With r2SCAN meta-GGA, we obtain for the (1 0 0) surface of A15 GeTa3 a work function of 3.95 eV.
Calculations on the (1 0 1) surface of AuZn2 (Pnma, #62) with r2SCAN meta-GGA yield a work function of 4.28 eV.